Q: What does r2SCAN give for Cu5Sn (space group C2)?
A: The formation energy is 0.0 eV/atom.